| Compound | Space group | Case | Functional | Remark | Result |
|---|---|---|---|---|---|
| bare tetragonal W₂N(001), of the β-Mo₂N type | - | ordered monolayer of the thiol C8H18S (R-SH → RS* + ½ H2, R = octyl), molecular coverage 3.64 nm⁻², 2 per periodic cell | BEEF-vdW on rev-vdW-DF2 geometries | not checked against measurements | work function of the uncoated surface 4.18 eV |
| La₂O₃(0001) (hexagonal, hydroxylated, 10.0 OH/nm²) | - | surface O atom (bonded to 3 La, and to Hf of the adsorbate; 0.3 Å below the adsorbate-free surface's top heavy atom) beside the adsorbed product of the step O-Hf(NEtMe)3* + H2O → O-Hf(NEtMe)2(OH)* + HNEtMe (earlier: Hf(NEtMe)4 binds at O-H and loses NEtMe as HNEtMe), adsorbed at a surface density of 0.83 × 10¹⁴ per cm² | HSE06 ΔSCF on r2SCAN+rVV10 geometries | its lab check passed, but had no case like this; one of several forms of this termination; the surface is metastable, as it has a lower form; the product may have lower forms; a little less sure, as it converged slowly | core-level O 1s binding energy (from the vacuum level of the adsorbate-free surface, calibrated to one measured line) 532.41 eV |
| rutile titania | - | O vacancy complexed with H in an interstitial position, charge +1, atom: O with 3 Ti at 1.84 to 2.01 Å, 3.9 Å from the defect | r2SCAN | the H fills the vacancy | Bader charge of O (ground state) -1.14 e; change in the Bader charge of O (from the perfect crystal) 0.03 e |
| reaction Rh(C2H4)2(Cp)* → Rh(C2H4)(Cp)* + C2H4* on Rh(100) | - | - | harmonic transition-state theory on optB88-vdW//rev-vdW-DF2 | the same calculation in rev-vdW-DF2 missed its lab check on barriers; a bond is so stretched that an adsorbate may be little more than its pieces; a pose with a barely broken bond is lower; an earlier saddle may be higher | log10 of the backward rate constant in s⁻¹ (300 °C, per site at unit coverages) 3.5 |
| aqueous conversion of [SiO2(C6H5O3)(OH)]²⁻ (tetrahedral, singlet, ligand bound by 1 phenolic O) to [Si(C6H5O3)(OH)5]²⁻ (octahedral, singlet, ligand bound by 1 phenolic O) | - | balanced by liquid water; ligand, in any protonation state: maltolate | ωB97M-V/SMD//B3LYP-D4 with 12 explicit outer waters and a learned potential's vibrations | not checked against measurements; unsure by about 10 kJ/mol; a structure keeps a stray imaginary mode | standard Gibbs energy change at 25 °C 33.0 kJ/mol |
| HfZrO4 | Pc | Mg on Hf's site next to W on Hf's site, polar orthorhombic phase, Hf and Zr in alternate (001) planes, charge -2, spin 1, about C1 symmetry, nucleus: W with 7 O at 2.02 to 2.29 Å, part of the defect and with the most spin | PBEsol on HSE06 geometries | transition-metal guests' couplings missed their lab check; much of the isotropic part may be the PAW potential's error; the PAW potential made test molecules' isotropic parts too large; the orbital term is left out, and may be large; the isotropic part lacks core polarization | isotropic ¹⁸³W hyperfine coupling a -111 MHz |
| 2D HfOCl₂ (monolayer, NbOI₂ prototype) | - | after relaxation of an initially polar structure | HSE06 on r2SCAN+rVV10 geometries | not checked against measurements; it has no polar well; another form is lower than the polar one | valence band maximum relative to the vacuum above (at Γ) -8.129 eV; conduction band minimum relative to the vacuum above (at Γ) -4.055 eV |
| amorphous In-Ga-Zn oxide (In:Ga:Zn = 4:1:1) | - | H on metal at interstitial H (charge -1) | LAK on r2SCAN geometries | such values missed their lab check, which had only other elements; a learned potential made the glass; some sites aren't minima in HSE06; some sites include a lasting rearrangement of the glass; most sites probably have a lower form | size of the quadrupole coupling C_Q of ²H (mean over the 10 sites where it's bonded to 1 In and 1 Zn) 0.061 MHz |